Calculated properties

At the r2SCAN level, LiPt4Ni2Pd2 (Imm2) shows a density of states within about 0.2 eV of the Fermi level of 0.706 states/eV per atom, a spin polarisation near the Fermi level of -26.93 % and a largest spin moment on one atom of 1.077 μB.
At the r2SCAN+D3(BJ) level, rhombohedral In₇P₅Sb₂ (R3m, no. 160) (remark: doubtful: it includes the strain energy of another functional's geometry) shows a formation energy of -0.3 eV per atom.
According to LDA, monoclinic FeTi₂Si₂ (C2/m, no. 12) has a volume of 13 Å³ per atom.
At the r2SCAN+SOC level, cubic TaW₂Ag (Fm3̄m, no. 225) shows a volume of 17 Å³ per atom.